Simulation summary

Within r²SCAN, the (210) facet of GaFe9 (P4/m, No. 83) is found to have a γ_surf of 2.30 J m⁻².
Na9Ba10AgTe10F10 (P-4) was studied in r2SCAN+rVV10, where its formation enthalpy equals -2.50 eV/atom.
FeMnGe (P-62m, No. 189) was studied in r²SCAN, where its volumetric mass density equals 7.74 g/cm^3, its energy relative to competing phases equals 31 meV atom⁻¹, its cohesion energy equals 4.05 eV/atom and its density of states at the Fermi level equals 0.61 per eV per atom.
Within HSE, TiHf2GeO8 (I-4, No. 82) is found to have a calculated band gap Eg of 5.01 eV.
Within r2SCAN+rVV10, SnSr4TeSe (I2_12_12_1, No. 24) is found to have a volume of 34.3 Å³/atom.
Within r2SCAN+U+rVV10, GeV2F12 (R-3, No. 148) is found to have a formation enthalpy of -2.81 eV/atom.
Within r2SCAN+U+rVV10, MoSiO5 (Pnma) is found to have a shear modulus of 38 GPa and a Young's modulus of elasticity of 92 GPa.
Al6CoFe5 (P2/m, No. 10) was studied in r²SCAN, where its shear modulus equals 76 GPa and its Young's modulus of elasticity equals 187 GPa.
Ni(C4H6N8)(N3)2 (P-1, No. 2) was studied in r²SCAN, where its volumetric mass density equals 2.00 g/cm^3, its energy relative to competing phases equals 370 meV atom⁻¹ and its cohesion energy equals 4.40 eV/atom.
Ga2Ir2Lu3Dy5 (F-43m, No. 216) was studied in r²SCAN, where its mean E_vac for a set of vacancies equals 1.92 eV.
Within r²SCAN, In3LuO6 (I2_12_12_1, No. 24) is found to have a net spin moment of 0.00 Bohr magnetons per atom.
TiThO4 (I4_1/a, No. 88) was studied in r²SCAN, where its bulk modulus equals 176 GPa.